Relaxed structures from a DFT study of CHF3 adsorbed on bare Cu(100)

They can include metastable forms and reference structures, such as a clean host or a free molecule. Learned potentials proposed many of the starting structures, and made any amorphous part.

A slab (CCu64F3H), relaxed in r2SCAN+rVV10 with the first 32 atoms held:
69
Lattice="10.07 0 0 0 10.07 0 0 0 22" pbc="T T F"
Cu 1.259 1.259 5
Cu 3.776 1.259 5
Cu 6.294 1.259 5
Cu 8.811 1.259 5
Cu 1.259 3.776 5
Cu 3.776 3.776 5
Cu 6.294 3.776 5
Cu 8.811 3.776 5
Cu 1.259 6.294 5
Cu 3.776 6.294 5
Cu 6.294 6.294 5
Cu 8.811 6.294 5
Cu 1.259 8.811 5
Cu 3.776 8.811 5
Cu 6.294 8.811 5
Cu 8.811 8.811 5
Cu 0 0 6.78
Cu 2.518 0 6.78
Cu 5.035 0 6.78
Cu 7.553 0 6.78
Cu 0 2.518 6.78
Cu 2.518 2.518 6.78
Cu 5.035 2.518 6.78
Cu 7.553 2.518 6.78
Cu 0 5.035 6.78
Cu 2.518 5.035 6.78
Cu 5.035 5.035 6.78
Cu 7.553 5.035 6.78
Cu 0 7.553 6.78
Cu 2.518 7.553 6.78
Cu 5.035 7.553 6.78
Cu 7.553 7.553 6.78
Cu 1.258 1.259 8.576
Cu 3.776 1.259 8.576
Cu 6.295 1.259 8.576
Cu 8.812 1.259 8.577
Cu 1.258 3.776 8.576
Cu 3.777 3.777 8.579
Cu 6.294 3.776 8.576
Cu 8.813 3.775 8.574
Cu 1.259 6.294 8.576
Cu 3.777 6.294 8.581
Cu 6.291 6.294 8.577
Cu 8.814 6.294 8.571
Cu 1.258 8.812 8.576
Cu 3.776 8.811 8.578
Cu 6.293 8.812 8.576
Cu 8.813 8.813 8.574
Cu 0 0 10.314
Cu 2.518 0.001 10.312
Cu 5.036 0.004 10.312
Cu 0 2.518 10.314
Cu 2.518 2.518 10.313
Cu 5.036 2.514 10.312
Cu 7.553 2.519 10.313
Cu 2.514 5.035 10.312
Cu 5.037 5.031 10.316
Cu 7.557 5.037 10.305
Cu 10.068 5.036 10.314
Cu 2.513 7.553 10.312
Cu 5.037 7.557 10.316
Cu 7.557 7.551 10.305
Cu 10.068 7.552 10.314
Cu 7.553 10.068 10.313
H 6.791 6.34 13.091
F 5.141 5.214 13.271
F 5.087 7.386 13.265
C 5.828 6.318 13.608
F 5.986 6.326 14.931

A slab (CCu64F3H), relaxed in r2SCAN+rVV10 with the first 32 atoms held:
69
Lattice="10.07 0 0 0 10.07 0 0 0 22" pbc="T T F"
Cu 1.259 1.259 5
Cu 3.776 1.259 5
Cu 6.294 1.259 5
Cu 8.811 1.259 5
Cu 1.259 3.776 5
Cu 3.776 3.776 5
Cu 6.294 3.776 5
Cu 8.811 3.776 5
Cu 1.259 6.294 5
Cu 3.776 6.294 5
Cu 6.294 6.294 5
Cu 8.811 6.294 5
Cu 1.259 8.811 5
Cu 3.776 8.811 5
Cu 6.294 8.811 5
Cu 8.811 8.811 5
Cu 0 0 6.78
Cu 2.518 0 6.78
Cu 5.035 0 6.78
Cu 7.553 0 6.78
Cu 0 2.518 6.78
Cu 2.518 2.518 6.78
Cu 5.035 2.518 6.78
Cu 7.553 2.518 6.78
Cu 0 5.035 6.78
Cu 2.518 5.035 6.78
Cu 5.035 5.035 6.78
Cu 7.553 5.035 6.78
Cu 0 7.553 6.78
Cu 2.518 7.553 6.78
Cu 5.035 7.553 6.78
Cu 7.553 7.553 6.78
Cu 1.259 1.259 8.577
Cu 3.775 1.258 8.576
Cu 6.295 1.258 8.576
Cu 8.812 1.259 8.577
Cu 1.258 3.775 8.574
Cu 3.777 3.776 8.577
Cu 6.294 3.777 8.579
Cu 8.812 3.776 8.576
Cu 1.257 6.295 8.572
Cu 3.779 6.294 8.578
Cu 6.293 6.294 8.581
Cu 8.812 6.294 8.576
Cu 1.258 8.813 8.575
Cu 3.776 8.812 8.577
Cu 6.294 8.811 8.578
Cu 8.812 8.812 8.577
Cu 0 0 10.315
Cu 2.518 -0.001 10.314
Cu 5.035 0.002 10.313
Cu 7.553 0 10.313
Cu 0.001 2.518 10.314
Cu 2.517 2.52 10.313
Cu 5.035 2.513 10.312
Cu 7.553 2.517 10.312
Cu 0.003 5.036 10.314
Cu 2.513 5.037 10.305
Cu 5.034 5.032 10.317
Cu 7.559 5.035 10.312
Cu 0.002 7.552 10.314
Cu 2.515 7.55 10.309
Cu 5.034 7.557 10.316
Cu 7.555 7.553 10.313
H 3.31 6.058 13.139
F 5.055 5.066 13.159
F 4.922 7.22 13.413
C 4.283 6.062 13.635
F 4.157 5.895 14.952

A slab (CCu64F3H), relaxed in r2SCAN+rVV10 with the first 32 atoms held:
69
Lattice="10.07 0 0 0 10.07 0 0 0 22" pbc="T T F"
Cu 1.259 1.259 5
Cu 3.776 1.259 5
Cu 6.294 1.259 5
Cu 8.811 1.259 5
Cu 1.259 3.776 5
Cu 3.776 3.776 5
Cu 6.294 3.776 5
Cu 8.811 3.776 5
Cu 1.259 6.294 5
Cu 3.776 6.294 5
Cu 6.294 6.294 5
Cu 8.811 6.294 5
Cu 1.259 8.811 5
Cu 3.776 8.811 5
Cu 6.294 8.811 5
Cu 8.811 8.811 5
Cu 0 0 6.78
Cu 2.518 0 6.78
Cu 5.035 0 6.78
Cu 7.553 0 6.78
Cu 0 2.518 6.78
Cu 2.518 2.518 6.78
Cu 5.035 2.518 6.78
Cu 7.553 2.518 6.78
Cu 0 5.035 6.78
Cu 2.518 5.035 6.78
Cu 5.035 5.035 6.78
Cu 7.553 5.035 6.78
Cu 0 7.553 6.78
Cu 2.518 7.553 6.78
Cu 5.035 7.553 6.78
Cu 7.553 7.553 6.78
Cu 1.259 1.259 8.577
Cu 3.776 1.26 8.577
Cu 6.294 1.259 8.576
Cu 8.812 1.258 8.576
Cu 1.26 3.776 8.576
Cu 3.776 3.777 8.579
Cu 6.292 3.775 8.574
Cu 8.815 3.773 8.57
Cu 1.259 6.294 8.576
Cu 3.776 6.293 8.579
Cu 6.292 6.296 8.577
Cu 8.813 6.296 8.574
Cu 1.258 8.812 8.576
Cu 3.776 8.813 8.576
Cu 6.295 8.812 8.579
Cu 8.811 8.812 8.579
Cu 0 0 10.314
Cu 2.518 0 10.313
Cu 5.035 0.002 10.313
Cu 7.553 0.002 10.314
Cu -0.001 2.519 10.314
Cu 2.518 2.518 10.314
Cu 5.037 2.518 10.314
Cu 7.553 2.52 10.313
Cu 2.516 5.035 10.314
Cu 5.039 5.034 10.317
Cu 7.559 5.029 10.294
Cu 10.068 5.035 10.313
Cu 7.554 7.549 10.317
Cu 0.001 7.551 10.314
Cu 2.516 7.553 10.313
Cu 5.031 7.557 10.31
H 7.325 5.269 13.025
F 5.389 5.697 13.333
F 6.943 7.215 13.326
C 6.682 5.93 13.613
F 6.867 5.745 14.921

A slab (CCu64F3H), relaxed in r2SCAN+rVV10 with the first 32 atoms held:
69
Lattice="10.07 0 0 0 10.07 0 0 0 22" pbc="T T F"
Cu 1.259 1.259 5
Cu 3.776 1.259 5
Cu 6.294 1.259 5
Cu 8.811 1.259 5
Cu 1.259 3.776 5
Cu 3.776 3.776 5
Cu 6.294 3.776 5
Cu 8.811 3.776 5
Cu 1.259 6.294 5
Cu 3.776 6.294 5
Cu 6.294 6.294 5
Cu 8.811 6.294 5
Cu 1.259 8.811 5
Cu 3.776 8.811 5
Cu 6.294 8.811 5
Cu 8.811 8.811 5
Cu 0 0 6.78
Cu 2.518 0 6.78
Cu 5.035 0 6.78
Cu 7.553 0 6.78
Cu 0 2.518 6.78
Cu 2.518 2.518 6.78
Cu 5.035 2.518 6.78
Cu 7.553 2.518 6.78
Cu 0 5.035 6.78
Cu 2.518 5.035 6.78
Cu 5.035 5.035 6.78
Cu 7.553 5.035 6.78
Cu 0 7.553 6.78
Cu 2.518 7.553 6.78
Cu 5.035 7.553 6.78
Cu 7.553 7.553 6.78
Cu 1.258 1.259 8.576
Cu 3.778 1.259 8.576
Cu 6.294 1.259 8.577
Cu 8.811 1.259 8.577
Cu 1.259 3.777 8.578
Cu 3.776 3.776 8.577
Cu 6.295 3.775 8.574
Cu 8.811 3.776 8.577
Cu 1.26 6.294 8.581
Cu 3.773 6.294 8.578
Cu 6.296 6.294 8.571
Cu 8.811 6.294 8.576
Cu 1.259 8.811 8.578
Cu 3.776 8.812 8.577
Cu 6.295 8.813 8.574
Cu 8.811 8.812 8.577
Cu 0 0.001 10.313
Cu 2.518 0.004 10.313
Cu 7.552 0 10.314
Cu 0 2.518 10.313
Cu 2.518 2.515 10.313
Cu 5.035 2.519 10.314
Cu 7.552 2.518 10.314
Cu 2.519 5.031 10.317
Cu 5.039 5.037 10.306
Cu 7.55 5.036 10.314
Cu 10.066 5.035 10.312
Cu 2.519 7.558 10.316
Cu 5.039 7.551 10.306
Cu 7.55 7.552 10.314
Cu 10.066 7.553 10.312
Cu 5.035 10.069 10.314
H 4.237 6.299 13.1
F 2.554 5.218 13.263
F 2.562 7.391 13.267
C 3.27 6.302 13.61
F 3.418 6.299 14.935

A slab (CCu64F3H), relaxed in rev-vdW-DF2 with the first 32 atoms held:
69
Lattice="10.204 0 0 0 10.204 0 0 0 22.2926" pbc="T T F"
Cu 1.276 1.276 5.067
Cu 3.826 1.276 5.067
Cu 6.378 1.276 5.067
Cu 8.928 1.276 5.067
Cu 1.276 3.826 5.067
Cu 3.826 3.826 5.067
Cu 6.378 3.826 5.067
Cu 8.928 3.826 5.067
Cu 1.276 6.378 5.067
Cu 3.826 6.378 5.067
Cu 6.378 6.378 5.067
Cu 8.928 6.378 5.067
Cu 1.276 8.928 5.067
Cu 3.826 8.928 5.067
Cu 6.378 8.928 5.067
Cu 8.928 8.928 5.067
Cu 0 0 6.87
Cu 2.551 0 6.87
Cu 5.102 0 6.87
Cu 7.653 0 6.87
Cu 0 2.551 6.87
Cu 2.551 2.551 6.87
Cu 5.102 2.551 6.87
Cu 7.653 2.551 6.87
Cu 0 5.102 6.87
Cu 2.551 5.102 6.87
Cu 5.102 5.102 6.87
Cu 7.653 5.102 6.87
Cu 0 7.653 6.87
Cu 2.551 7.653 6.87
Cu 5.102 7.653 6.87
Cu 7.653 7.653 6.87
Cu 1.275 1.276 8.686
Cu 3.827 1.276 8.686
Cu 6.378 1.276 8.686
Cu 8.929 1.276 8.686
Cu 1.275 3.827 8.686
Cu 3.826 3.827 8.687
Cu 6.378 3.825 8.685
Cu 8.93 3.825 8.685
Cu 1.276 6.378 8.686
Cu 3.826 6.378 8.687
Cu 6.376 6.378 8.684
Cu 8.931 6.378 8.682
Cu 1.275 8.929 8.686
Cu 3.826 8.929 8.687
Cu 6.378 8.93 8.685
Cu 8.93 8.93 8.684
Cu 0 0 10.447
Cu 2.551 0.001 10.447
Cu 5.103 0.001 10.447
Cu 0 2.551 10.447
Cu 2.551 2.551 10.447
Cu 5.102 2.55 10.447
Cu 7.653 2.553 10.447
Cu 2.55 5.102 10.447
Cu 5.104 5.101 10.444
Cu 7.655 5.104 10.44
Cu 10.202 5.103 10.447
Cu 2.55 7.653 10.447
Cu 5.104 7.655 10.444
Cu 7.655 7.651 10.44
Cu 10.202 7.653 10.447
Cu 7.653 10.203 10.447
H 6.915 6.426 13.334
F 5.295 5.286 13.726
F 5.232 7.476 13.714
C 6.016 6.404 13.97
F 6.348 6.421 15.274

A slab (CCu64F3H), relaxed in vdW-DF2 with the first 32 atoms held:
69
Lattice="10.6168 0 0 0 10.6168 0 0 0 23.1946" pbc="T T F"
Cu 1.327 1.327 5.271
Cu 3.981 1.327 5.271
Cu 6.636 1.327 5.271
Cu 9.289 1.327 5.271
Cu 1.327 3.981 5.271
Cu 3.981 3.981 5.271
Cu 6.636 3.981 5.271
Cu 9.289 3.981 5.271
Cu 1.327 6.636 5.271
Cu 3.981 6.636 5.271
Cu 6.636 6.636 5.271
Cu 9.289 6.636 5.271
Cu 1.327 9.289 5.271
Cu 3.981 9.289 5.271
Cu 6.636 9.289 5.271
Cu 9.289 9.289 5.271
Cu 0 0 7.148
Cu 2.655 0 7.148
Cu 5.308 0 7.148
Cu 7.963 0 7.148
Cu 0 2.655 7.148
Cu 2.655 2.655 7.148
Cu 5.308 2.655 7.148
Cu 7.963 2.655 7.148
Cu 0 5.308 7.148
Cu 2.655 5.308 7.148
Cu 5.308 5.308 7.148
Cu 7.963 5.308 7.148
Cu 0 7.963 7.148
Cu 2.655 7.963 7.148
Cu 5.308 7.963 7.148
Cu 7.963 7.963 7.148
Cu 1.327 1.327 9.034
Cu 3.981 1.327 9.034
Cu 6.637 1.327 9.034
Cu 9.29 1.327 9.035
Cu 1.326 3.982 9.034
Cu 3.98 3.981 9.034
Cu 6.636 3.98 9.033
Cu 9.291 3.98 9.033
Cu 1.326 6.636 9.034
Cu 3.98 6.636 9.035
Cu 6.635 6.636 9.031
Cu 9.292 6.636 9.03
Cu 1.326 9.29 9.035
Cu 3.98 9.291 9.034
Cu 6.636 9.292 9.032
Cu 9.291 9.291 9.033
Cu 5.309 5.305 10.847
Cu 5.309 7.967 10.847
Cu 0 0 10.857
Cu 2.654 0 10.856
Cu 5.309 0.002 10.855
Cu 0 2.655 10.856
Cu 2.654 2.654 10.856
Cu 5.309 2.653 10.856
Cu 7.963 2.656 10.856
Cu 2.652 5.309 10.855
Cu 7.964 5.311 10.851
Cu 10.614 5.309 10.858
Cu 2.652 7.963 10.855
Cu 7.964 7.96 10.851
Cu 10.614 7.962 10.858
Cu 7.963 10.615 10.856
H 7.08 6.678 13.97
F 5.414 5.534 14.105
F 5.368 7.752 14.101
C 6.111 6.659 14.463
F 6.251 6.665 15.818
